P63mc BeO(10-10) on P4/nmm PbBrF(001) / r2SCAN+rVV10 / work of separation: 0.474 J/m² / shortest distance across: 2.58 Å / interface dipole: 0.0137 eV
Pm-3m LaPd3(100) on Fm-3m Cu(100), fit 4 / r2SCAN+rVV10 / work of separation: 3.50 J/m² / shortest distance across: 2.52 Å / contact potential: 0.298 eV
Pm-3m SrMg(110) on C2/m AlWO4(20-1) / r2SCAN+rVV10 (remark: this method failed a lab check: work of separation) / work of separation: 2.25 J/m²
I4/mcm Ta5Si3(211) on C2/m As2Te3(001) / r2SCAN+rVV10 with HSE06 band edges (remark: this method failed a lab check: a barrier's change between two metals on one substrate) / electron barrier: 0.131 eV / hole barrier: 0.535 eV
I222 Ag$_2$BaSnS$_4$ (010) deposited on Fd$\bar{3}$m germanium (111) / r2SCAN+rVV10 / work of separation: 1.18 J/m² / shortest distance across: 2.33 Å / interface dipole: 0.0855 eV
CoGa in contact with indium phosphide (100) / r²SCAN / interface energy: 0.840 J/m²
gallium arsenide/In$_{0.0625}$Al$_{0.3125}$Ga$_{0.625}$As$_{0.875}$P$_{0.125}$ interface on GaAs(001) / HSE06 with spin–orbit coupling / electron barrier from the first layer into the second: 0.245 eV / hole barrier from the first layer into the second: 0.218 eV / computed first layer's gap: 1.30 eV / computed second layer's gap: 1.77 eV
R$\bar{3}$ barium hexafluorostannate (11$\bar{2}$0) deposited on R$\bar{3}$ ZnPtF$_6$ (12$\bar{3}$2) / r2SCAN+rVV10 / work of separation: 0.560 J/m² / shortest distance across: 1.95 Å / interface dipole: -0.684 eV